First-principles data

1. gaseous GeH3(SH), name: (sulfanyl)germane: PBE0-D3(BJ)//ωB97X-D3(BJ) (remark: not checked against measurements) ionisation energy (vertical) 9.57 eV, adiabatic ionisation energy 9.34 eV
2. gaseous SiH2Cl, name: chlorosilyl radical: r²SCAN-D4//ωB97X-D3(BJ) (remark: not checked against measurements) ionisation energy (vertical) 8.95 eV, EA (vertical) 0.98 eV, vertical electron detachment energy of the anion 2.30 eV
3. gaseous GeH2Ph, name: dihydrido(phenyl)germanium: CCSD(T)//ωB97X-D3(BJ) (remark: not checked against measurements) ionisation energy (vertical) 7.55 eV, adiabatic ionisation energy 6.83 eV, EA (vertical) 1.18 eV, adiabatic electron affinity 1.76 eV, vertical electron detachment energy of the anion 2.27 eV
4. gaseous TiCl(NMe2), name: chloro(dimethylamido)titanium: ωB97M-V//ωB97X-D3(BJ) (remark: not checked against measurements) ionisation energy (vertical) 6.86 eV, adiabatic ionisation energy 6.69 eV, EA (vertical) 0.62 eV
5. gaseous HfHF, name: fluorohydridohafnium: ωB97M-V//ωB97X-D3(BJ) (remark: not checked against measurements; spin-contaminated) ionisation energy (vertical) 7.45 eV, adiabatic ionisation energy 7.22 eV, EA (vertical) 0.61 eV, adiabatic electron affinity 0.66 eV, vertical electron detachment energy of the anion 0.77 eV
6. gaseous Co(C2H4)2, name: bis(ethylene)cobalt: ωB97M-V//ωB97X-D3(BJ) (remark: not checked against measurements; the double hybrid and the other functionals disagree; spin-contaminated) ionisation energy (vertical) 6.11 eV, adiabatic ionisation energy 5.86 eV
7. gaseous Ru(MeCp), name: (methylcyclopentadienyl)ruthenium: CCSD(T)//ωB97X-D3(BJ) ionisation energy (vertical) 5.51 eV
8. gaseous ZnEt(OMe), name: ethyl(methoxo)zinc: CCSD(T)//ωB97X-D3(BJ) (remark: not checked against measurements) ionisation energy (vertical) 9.54 eV, adiabatic ionisation energy 9.13 eV